Calculated properties

Q: What does HSE06 on r2SCAN geometries give for an O atom (bonded to 1 Ga and 2 Zn; to 1 Ga and 3 Zn without the defect; 2.98 Å from the defect) at interstitial H (charge -1; as a hydroxyl; nearest metals Ga at 2.3 Å, Zn at 2.4 Å, Ga at 2.7 Å, Ga at 2.8 Å and Zn at 2.9 Å) in amorphous GaZnO_x (Ga/Zn = 1/2) (remark: such values missed their lab check; a learned potential made the glass; metals trap two of the electrons, and in HSE06 such forms are almost never as stable as charge +1)?
A: The quadrupole coupling C_Q of ¹⁷O is 5.16 MHz.